DFT results

LDA gives a neutral Nb vacancy (next to 6 P) in NbPBr in P-6m2 (under -0.75% of biaxial strain in the (0001) plane, 24-atom cell, from the pure elements) (remark: doubtful: it includes the strain energy of another functional's geometry) a formation enthalpy of 2.5 eV.